## orthorhombic Sr₃Zn₃Si₂ (space group Cmcm)
r2SCAN meta-GGA results
absorption cross section per unit volume of a small sphere in water from 400 to 700 nm: 21 μm²/μm³
absorption cross section per unit volume of a small sphere in water from 700 to 1350 nm: 6.1 μm²/μm³

## monoclinic KNa₂Tl₃F₆ (space group C2/m)
r²SCAN shifted to the HSE06 gap results
optical absorption edge at 1 μm⁻¹ (direct transitions only): 3.87 eV
computed absorption onset energy minus bandgap: 0.19 eV
optical absorption edge at 10 μm⁻¹ (direct transitions only): 4.08 eV
optical absorption coefficient for vertical transitions at a wavelength of 589 nm: 0.00 per μm
ideal solar conversion efficiency of a 0.5 micron thick PV cell without phonon-assisted absorption: 0.1 %

## monoclinic NiIr (space group C2/m)
r2SCAN meta-GGA results
bulk modulus B0: 296 GPa

## trigonal Gd₂SbI₂ (space group P-3m1)
HSE06 hybrid DFT results
computed energy band gap: 0.00 eV

## triclinic TlBi₂Br₇ (space group P-1)
r²SCAN+rVV10 results
number of electrons in occupied 4p states per Br atom: 5.4
band center ε_4p − E_VBM of occupied Br states: -1.47 eV

## monoclinic ErCu(TeO₃)₂Br (space group P2₁/c)
r²SCAN shifted to the HSE06 gap results
n(589 nm) at 6° from c: 1.94
b-axis refractive index at 589 nm: 2.02
n (λ = 589 nm, E nearly ⊥ bc): 2.14

## monoclinic Ca₂Ti₃O₈ (space group C2/m)
r²SCAN + spin-orbit coupling results
r2SCAN gap with SOC: 3.24 eV

## C22H10O4 (space group P-1)
r²SCAN+rVV10 results
average electron effective mass: 1.90 m_0